Simulation summary

GGA-PBEsol gives W substituting for Ti (site 3 of 3) in Ti5Pd (Cmmm) (10% W) a DOS within ~0.4 eV of E_F of 1.249 states/eV per atom.